Calculated properties

Task: estimate the r²SCAN+U result for AlMo3O6 (R-3).
Answer: density 6.18 g/cm³ and energy above competing phases 29 meV/atom